compound, symmetry, case, functional, result
monoclinic PtRhY, C2/m, "nickel dopant on a rhodium site (NiRh), 1 in 12", r2SCAN meta-GGA, density of states N(E) averaged over approximately EF ± 0.4 eV 0.707 states/eV per atom
tetragonal Ir2RuW3, P4/mmm, -, HSE06 hybrid DFT, calculated E_gap 0.00 eV
orthorhombic Au2Co3Mn2NNi, Fmm2, -, DFT (PBEsol), volume 11.6 Å3/atom
ScRuPtSn, I-4m2, -, r2SCAN meta-GGA, lattice parameter a 4.317 Å; lattice constant c 7.192 Å